According to DD-PBE0 on HSE06 geometries, Mg on Si's site next to Mg on Si's site in 4H-SiC (P63mc) (4H polytype, charge 0, spin 2, on the hexagonal site of Si and the quasi-cubic site of Si, about C1 symmetry) (remark: a state with opposed spins is lower; the ground state is unsure) has a combined contribution of all carbon atoms to the net spin magnetisation of 3.64 electrons, a combined contribution of all magnesium atoms to the net spin magnetisation of 0.21 electrons and a combined contribution of all silicon atoms to the net spin magnetisation of 0.16 electrons.

At the r²SCAN on HSE06 geometries level, C on O's site next to Sr on Zr's site in monoclinic ZrO2 (P21/c) (charge +1, spin 1/2, on the O site with 3 Zr at a mean 2.09 Å, about C1 symmetry) (remark: this charge is never the stable one) shows a combined contribution of all carbon atoms to the net spin magnetisation of 0.56 electrons, a combined contribution of all oxygen atoms to the net spin magnetisation of 0.29 electrons, a combined contribution of all strontium atoms to the net spin magnetisation of 0.01 electrons and a combined contribution of all zirconium atoms to the net spin magnetisation of 0.14 electrons.

According to r²SCAN on HSE06 geometries, a complex of a carbon interstitial and a substitutional silicon dopant in cubic diamond (carbon) (charge state +1, total spin 1/2, point group approx. Cs) has a combined contribution of all carbon atoms to the net spin magnetisation of 0.97 electrons and a combined contribution of all silicon atoms to the net spin magnetisation of 0.03 electrons.

According to PBEsol on HSE06 geometries, C on O's site next to Nb on Hf's site in monoclinic HfO2 (P21/c) (charge -2, spin 1/2, on the O site with 4 Hf at a mean 2.20 Å, about C1 symmetry) has a combined contribution of all carbon atoms to the net spin magnetisation of 0.01 electrons, a combined contribution of all hafnium atoms to the net spin magnetisation of 0.16 electrons, a combined contribution of all niobium atoms to the net spin magnetisation of 0.60 electrons and a combined contribution of all oxygen atoms to the net spin magnetisation of 0.22 electrons.